First-principles data

DFT-r2SCAN run on Pd2Pt2Al (space group C2/m) finished: formation energy = -0.5 eV atom⁻¹
PET-OMAD-S (machine-learned potential) run on Mg3PtSi3Ge2 (space group P-62m, No. 189) finished: formation energy = -0.2 eV atom⁻¹
r²SCAN+D3(BJ)-ATM+SOC run on CaRh3SiGe (space group P-6m2) finished: formation energy = -0.9 eV atom⁻¹
RPA@r²SCAN run on Sc2SbSe (space group P4/mmm, No. 123) finished: formation energy = -1.4 eV atom⁻¹
DFT-PBEsol run on Ni2PbO4 (space group Fd-3m, No. 227) (remark: doubtful) finished: formation energy = -0.8 eV atom⁻¹
WC run on Mg4Cd2TeSe5 (space group P1) finished: formation energy = -1.0 eV atom⁻¹
DFT-PBEsol run on KIrS2 (space group R-3m) finished: formation energy = -0.5 eV atom⁻¹
DFT-HSE06 run on Y3AsS2 (space group P-3m1) (remark: doubtful: it includes the strain energy of another functional's geometry) finished: formation energy = -2.1 eV atom⁻¹
DFT-r2SCAN run on Ti4PtS5Se5 (space group P3m1, No. 156) (remark: doubtful: it includes the strain energy of another functional's geometry) finished: formation energy = -1.2 eV atom⁻¹
rVV10 run on magnesium molybdate (space group I4_1/amd, No. 141) finished: formation energy = -2.4 eV atom⁻¹; vs experimental value: MgMoO4 (C2/m): formation enthalpy -329.9 kcal/mol (298 K)
DFT-r2SCAN run on La3Al (space group Pm-3m) finished: formation energy = -0.2 eV atom⁻¹
DFT-r2SCAN run on Ga5As4Sb (space group I-4, No. 82) finished: formation energy = -0.4 eV atom⁻¹
DFT-HSE06 run on Li2MgBr3Cl (space group Amm2, No. 38) finished: formation energy = -1.8 eV atom⁻¹
rVV10 run on Ti2SSe2Te (space group P3m1, No. 156) finished: formation energy = -1.1 eV atom⁻¹
r²SCAN+SOC run on SrRu2GeAs (space group I4mm, No. 107) finished: formation energy = -0.7 eV atom⁻¹
DFT-HSE06 run on Pt4Al3Ga (space group Im-3m) finished: formation energy = -1.0 eV atom⁻¹